First-principles data

crystal & space group & functional & density of states within about 0.4 eV of the Fermi energy [states/eV per atom] \\
\hline
Nb3S7TeW & #6 & r2SCAN+rVV10 & 0.540 \\